compound & case & functional & remark & ε(0/-2) − E$_{VBM}$ (orthorhombic HfO$_2$) [eV] & thermodynamic (0/-2) charge-state transition level below the CB minimum of orthorhombic-phase HfO$_2$ [eV] & E$_t$ − E$_v$ (0/-2), a-SiO$_2$ [eV] & conduction band minimum of amorphous SiO$_2$ minus the (0/-2) charge transition level [eV] \\
\hline
O_i near the o-HfO$_2$(100)/a-SiO$_2$ interface & 5.6 Å into the orthorhombic HfO2 from interface 2, bonded to 3 Hf + 1 O at charge 0, bonded to 3 Hf at charge -2 & HSE06 & one site in one model; this method missed its lab check & 2.37 & 3.67 & 2.76 & 4.71 \\